formula  space group  method  result
beta1-AlCu3  -  r2SCAN meta-GGA  Cu-projected mean phonon frequency 155 cm^-1; Al-projected mean phonon frequency 273 cm^-1
AuBi2GdO6  P2/m  r2SCAN meta-GGA  Gd-projected mean phonon frequency 121 cm^-1; Bi-projected mean phonon frequency 109 cm^-1; Au-projected mean phonon frequency 146 cm^-1; O-projected mean phonon frequency 389 cm^-1